Ir₃Rh₃Pt₂Al₈ in Fmm2 (Fmm2 chemical order, 71% hetero-pairs) was studied in PET-MAD-S 1.6 (machine-learned potential) (remark: doubtful: it relaxed to a cell whose proportions differ from the given one's by over 8%), where its E − E(Fmm2 order, 57% unlike pairs) equals -1.207 meV/atom.